Simulation summary

PBEsol gives SrMgCu in P4/nmm a lowest optical phonon at the zone centre (negative if imaginary) of 83.63 cm⁻¹, a resistivity from phonons at 300 K (in the basal plane) of 12.45 μΩ cm, a resistivity from phonons at 300 K (along c) of 30.12 μΩ cm, an electron-phonon coupling constant λ of 0.346 and an electrons' mean free path at 300 K of 10.29 nm.